DFT results

The reaction O-H* + Ru(dmbd)(CO)3 → O-Ru(CO)3(dmbd·H)* (Ru(dmbd)(CO)3 = tricarbonyl(2,3-dimethylbutadiene)ruthenium) at a full inhibitor layer of butylphosphonic acid (bound by BuPO3H2 + OH* → PC4H10O3* + H2O; 3.4 per nm²), less one molecule per cell, on amorphous SiO₂ with 4.1 OH/nm² (lateral cell area 1.45 nm², under 10 Pa of gas) was studied in transition-state theory on rev-vdW-DF2//r²SCAN+rVV10 (remark: not checked against measurements; an unconfirmed saddle; one patch of a glass that a learned potential made; the product can fall back, so it assumes a further step that takes 1 s; the slab has a lower form; with estimated vibrations), where its log10 of the site-normalised net rate (s⁻¹) at 150 °C, parallel reactions not considered equals -19.9, its log10 of the site-normalised net rate (s⁻¹) at 250 °C, parallel reactions not considered equals -18.8 and its log10 of the site-normalised net rate (s⁻¹) at 350 °C, parallel reactions not considered equals -18.0.

The reaction CF3C2H4SH → C3H4F3S* + H* (by S-H scission, opening one of the surface's Si-N bonds) on a-Si₃N₄ slab terminated by NH₂ (4.3 nm⁻²) and NH (4.3 nm⁻²) (lateral cell area 1.16 nm², under 10 Pa of gas) was studied in transition-state theory on HSE06-D3(BJ)//r²SCAN+rVV10 (remark: r2SCAN+rVV10 missed its lab check on sticking probabilities; its edge-sharing tetrahedra may be unusually reactive; one patch of a glass that a learned potential made; the product can fall back, so it assumes a further step that takes 1 s; the slab has a lower form; with estimated vibrations), where its log10 of the site-normalised net rate (s⁻¹) at 150 °C, parallel reactions not considered equals -8.8, its log10 of the site-normalised net rate (s⁻¹) at 250 °C, parallel reactions not considered equals -10.0, its log10 of the site-normalised net rate (s⁻¹) at 350 °C, parallel reactions not considered equals -10.8 and its log10 of the site-normalised net rate (s⁻¹) at 450 °C, parallel reactions not considered equals -11.3.

Within transition-state theory on r²SCAN+rVV10, the reaction O-H* + IiPr → O* and (IiPr·H)* (IiPr = 1,3-diisopropylimidazol-2-ylidene) on amorphous Al₂O₃ with 7.2 OH/nm² (lateral cell area 2.22 nm², under 10 Pa of gas) (remark: this method missed its lab check on sticking probabilities; no saddle was found; one patch of a glass that a learned potential made; the path is probably at a poor site; the product can fall back, so it assumes a further step that takes 1 s; the slab has a lower form) is found to have a log10 of the site-normalised net rate (s⁻¹) at 150 °C, parallel reactions not considered of -2.0, a log10 of the site-normalised net rate (s⁻¹) at 250 °C, parallel reactions not considered of -1.5, a log10 of the site-normalised net rate (s⁻¹) at 350 °C, parallel reactions not considered of -1.3 and a log10 of the site-normalised net rate (s⁻¹) at 450 °C, parallel reactions not considered of -2.3.

Within transition-state theory on ωB97M-V//r²SCAN+rVV10, the reaction O-H* + HfI4 → O-HfI3* + HI at a full inhibitor layer of acetylacetone (enol) (bound by Hacac + OH* → C5H7O2* + H2O; 3.3 per nm²) on amorphous HfO₂ with 6.7 OH/nm² (lateral cell area 1.19 nm², under 10 Pa of gas) (remark: not checked against measurements; a surface atom is drawn up, over an unknown barrier; an unconfirmed saddle; one patch of a glass that a learned potential made; with estimated vibrations) is found to have a log10 of the site-normalised net rate (s⁻¹) at 150 °C, parallel reactions not considered of -8.2, a log10 of the site-normalised net rate (s⁻¹) at 250 °C, parallel reactions not considered of -6.9 and a log10 of the site-normalised net rate (s⁻¹) at 350 °C, parallel reactions not considered of -6.0.

The reaction HfCp(NMe2)3 → C11H22HfN3* + H* (by C-H scission; HfCp(NMe2)3 = (cyclopentadienyl)tris(dimethylamido)hafnium) at a full inhibitor layer of pivalic acid (bound by tBuCOOH → C5H9O2* + ½ H2; 3.4 per nm²) on Cu(111) (clean surface) (lateral cell area 1.48 nm², under 10 Pa of gas) was studied in transition-state theory on r²SCAN+rVV10 (remark: not checked against measurements; a product has no bond to the surface, and might desorb; an unconfirmed saddle; assumes that the H is carried off; the inhibitors move aside, over an unknown barrier; with estimated vibrations), where its log10 of the site-normalised net rate (s⁻¹) at 150 °C, parallel reactions not considered equals -12.2, its log10 of the site-normalised net rate (s⁻¹) at 250 °C, parallel reactions not considered equals -10.4 and its log10 of the site-normalised net rate (s⁻¹) at 350 °C, parallel reactions not considered equals -9.1.

Within transition-state theory on optB88-vdW//r²SCAN+rVV10, the reaction [C4H9S]* + HfCl4 → Cl* + [C4H9S]HfCl3* at a full inhibitor layer of butanethiol (bound by BuSH → C4H9S* + H*; 4.4 per nm²) on bare NiSi(010) slab cut from the Pnma cell with b as its shortest edge (lateral cell area 1.13 nm², under 10 Pa of gas) (remark: not checked against measurements; other bonds change too; the product can fall back, so it assumes a further step that takes 1 s; the slab has a lower form; with estimated vibrations) is found to have a log10 of the site-normalised net rate (s⁻¹) at 150 °C, parallel reactions not considered of -3.4, a log10 of the site-normalised net rate (s⁻¹) at 250 °C, parallel reactions not considered of -5.3 and a log10 of the site-normalised net rate (s⁻¹) at 350 °C, parallel reactions not considered of -6.5.

Within transition-state theory on rev-vdW-DF2//r²SCAN+rVV10, the reaction Ru(EtCp)(NC4H4) → Ru(EtCp)* + NC4H4* (Ru(EtCp)(NC4H4) = (ethylcyclopentadienyl)(pyrrolyl)ruthenium) on Ru(0001) (clean surface) (lateral cell area 1.01 nm², under 10 Pa of gas) (remark: this method missed its lab check on sticking probabilities; a higher saddle may lie on the way; crowded by its periodic images; the adsorbed molecule has a nearly broken bond; the product can fall back, so it assumes a further step that takes 1 s) is found to have a log10 of the site-normalised net rate (s⁻¹) at 150 °C, parallel reactions not considered of -3.7, a log10 of the site-normalised net rate (s⁻¹) at 250 °C, parallel reactions not considered of -2.8, a log10 of the site-normalised net rate (s⁻¹) at 350 °C, parallel reactions not considered of -2.1 and a log10 of the site-normalised net rate (s⁻¹) at 450 °C, parallel reactions not considered of -1.6.

Within transition-state theory on r²SCAN+rVV10, the reaction MoCl5 → MoCl4* + Cl* at a full inhibitor layer of ethanol (bound by EtOH → C2H5O* + ½ H2; 6.7 per nm²), less one molecule per cell, on bare TiN(100) surface (lateral cell area 1.78 nm², under 10 Pa of gas) (remark: not checked against measurements; a product has no bond to the surface, and might desorb; from a constrained structure, not a true saddle; its electronic state is in doubt; the product can fall back, so it assumes a further step that takes 1 s; with estimated vibrations) is found to have a log10 of the site-normalised net rate (s⁻¹) at 250 °C, parallel reactions not considered of -8.2, a log10 of the site-normalised net rate (s⁻¹) at 400 °C, parallel reactions not considered of -6.3 and a log10 of the site-normalised net rate (s⁻¹) at 550 °C, parallel reactions not considered of -5.0.

Within transition-state theory on optB88-vdW//r²SCAN+rVV10, the reaction AlEt3 → AlEt2* + Et* (AlEt3 = triethylaluminium) at a full inhibitor layer of (dimethylamino)trimethylsilane (bound by SiMe3(NMe2) → SiC5H14N* + ½ H2; 2.0 per nm²), less one molecule per cell, on Mo(110) (clean surface) (lateral cell area 1.54 nm², under 10 Pa of gas) (remark: not checked against measurements; the product can fall back, so it assumes a further step that takes 1 s; with estimated vibrations) is found to have a log10 of the site-normalised net rate (s⁻¹) at 150 °C, parallel reactions not considered of 3.5, a log10 of the site-normalised net rate (s⁻¹) at 250 °C, parallel reactions not considered of 3.0 and a log10 of the site-normalised net rate (s⁻¹) at 350 °C, parallel reactions not considered of 2.6.

The reaction Hf(NMe2)4 → C8H23HfN4* + H* (by C-H scission; Hf(NMe2)4 = tetrakis(dimethylamido)hafnium) at a full inhibitor layer of iodoethane (bound by EtI → C2H4* + I* + ½ H2; 2.7 per nm²) on W(110) (clean surface) (lateral cell area 1.48 nm², under 10 Pa of gas) was studied in transition-state theory on r²SCAN+rVV10 (remark: not checked against measurements; assumes that the H is carried off; the inhibitors move aside, over an unknown barrier; with estimated vibrations), where its log10 of the site-normalised net rate (s⁻¹) at 150 °C, parallel reactions not considered equals -11.4, its log10 of the site-normalised net rate (s⁻¹) at 250 °C, parallel reactions not considered equals -10.5 and its log10 of the site-normalised net rate (s⁻¹) at 350 °C, parallel reactions not considered equals -9.9.

Within transition-state theory on rev-vdW-DF2//r²SCAN+rVV10, the reaction MoOF4 → MoOF3* + F* on hydroxylated m-ZrO₂(1̄11) with 4.5 bridging OH/nm² (lateral cell area 1.33 nm², under 10 Pa of gas) (remark: this method missed its lab check on sticking probabilities; includes a rearrangement of the surface; the product can fall back, so it assumes a further step that takes 1 s; with estimated vibrations) is found to have a log10 of the site-normalised net rate (s⁻¹) at 150 °C, parallel reactions not considered of -12.7, a log10 of the site-normalised net rate (s⁻¹) at 250 °C, parallel reactions not considered of -10.3, a log10 of the site-normalised net rate (s⁻¹) at 350 °C, parallel reactions not considered of -8.7 and a log10 of the site-normalised net rate (s⁻¹) at 450 °C, parallel reactions not considered of -7.6.

Within transition-state theory on r²SCAN+rVV10, the reaction O-H* + MoOF4 → O-MoF4(OH)* on amorphous MoO₃, OH coverage 4.1 nm⁻² (native MoOx model) (lateral cell area 1.46 nm², under 10 Pa of gas) (remark: this method missed its lab check on sticking probabilities; an upper limit; from a constrained structure, not a true saddle; one patch of a glass that a learned potential made; the product can fall back, so it assumes a further step that takes 1 s; with estimated vibrations) is found to have a log10 of the site-normalised net rate (s⁻¹) at 150 °C, parallel reactions not considered of -11.1, a log10 of the site-normalised net rate (s⁻¹) at 250 °C, parallel reactions not considered of -11.5, a log10 of the site-normalised net rate (s⁻¹) at 350 °C, parallel reactions not considered of -11.7 and a log10 of the site-normalised net rate (s⁻¹) at 450 °C, parallel reactions not considered of -11.9.

Within transition-state theory on optB88-vdW//r²SCAN+rVV10, the reaction Ru(CO)3(dmbd·H)* + H2 → RuH(CO)3(dmbd·H)* + H* (with that H on an atom that held the fragment) on amorphous Ta2O5 with 4.7 OH per nm², carrying the product of O-H* + Ru(dmbd)(CO)3 → O-Ru(CO)3(dmbd·H)* (lateral cell area 1.27 nm², under 10 Pa of gas) (remark: not checked against measurements; a by-product's leaving isn't counted; a product has no bond to the surface, and might desorb; one patch of a glass that a learned potential made; other bonds change too; the precursor's own reaction is doubtful; the product can fall back, so it assumes a further step that takes 1 s; the saddle may be that of another motion; the slab has a lower form; with estimated vibrations) is found to have a log10 of the site-normalised net rate (s⁻¹) at 150 °C, parallel reactions not considered of -11.4, a log10 of the site-normalised net rate (s⁻¹) at 250 °C, parallel reactions not considered of -11.4, a log10 of the site-normalised net rate (s⁻¹) at 350 °C, parallel reactions not considered of -11.3 and a log10 of the site-normalised net rate (s⁻¹) at 450 °C, parallel reactions not considered of -11.3.

The reaction Si-H* + SiMe3(NMe2) → Si-NMe2* + SiHMe3 (SiMe3(NMe2) = (dimethylamino)trimethylsilane) on H-terminated Si(100)-(2×1), one H per surface dimer atom (lateral cell area 1.18 nm², under 10 Pa of gas) was studied in transition-state theory on optB88-vdW//r²SCAN+rVV10 (remark: r2SCAN+rVV10 missed its lab check on sticking probabilities; with estimated vibrations), where its log10 of the site-normalised net rate (s⁻¹) at 150 °C, parallel reactions not considered equals -13.5, its log10 of the site-normalised net rate (s⁻¹) at 250 °C, parallel reactions not considered equals -11.5, its log10 of the site-normalised net rate (s⁻¹) at 350 °C, parallel reactions not considered equals -10.1 and its log10 of the site-normalised net rate (s⁻¹) at 450 °C, parallel reactions not considered equals -9.1.

The reaction MoOF4 → MoOF3* + F* on Pt(111) (clean surface) (lateral cell area 1.07 nm², under 10 Pa of gas) was studied in transition-state theory on optB88-vdW//r²SCAN+rVV10 (remark: r2SCAN+rVV10 missed its lab check on sticking probabilities; its electronic state is in doubt; the product can fall back, so it assumes a further step that takes 1 s; the product is barely a minimum), where its log10 of the site-normalised net rate (s⁻¹) at 150 °C, parallel reactions not considered equals -17.0, its log10 of the site-normalised net rate (s⁻¹) at 250 °C, parallel reactions not considered equals -16.0, its log10 of the site-normalised net rate (s⁻¹) at 350 °C, parallel reactions not considered equals -15.4 and its log10 of the site-normalised net rate (s⁻¹) at 450 °C, parallel reactions not considered equals -14.9.

Within transition-state theory on r²SCAN+rVV10, the reaction O-H* + Hf(NMe2)4 → O-Hf(NMe2)3* + HNMe2 (Hf(NMe2)4 = tetrakis(dimethylamido)hafnium) at a full inhibitor layer of (dimethylamino)trimethylsilane (bound by SiMe3(NMe2) + H* → SiC3H9* + C2H7N; 2.7 per nm²) on amorphous WO₃, OH coverage 4.1 nm⁻² (native WOx model) (lateral cell area 1.46 nm², under 10 Pa of gas) (remark: not checked against measurements; a surface atom is drawn up, over an unknown barrier; from a constrained structure, not a true saddle; one patch of a glass that a learned potential made; the true top may be higher; with estimated vibrations) is found to have a log10 of the site-normalised net rate (s⁻¹) at 150 °C, parallel reactions not considered of -38.0, a log10 of the site-normalised net rate (s⁻¹) at 250 °C, parallel reactions not considered of -31.8 and a log10 of the site-normalised net rate (s⁻¹) at 350 °C, parallel reactions not considered of -27.5.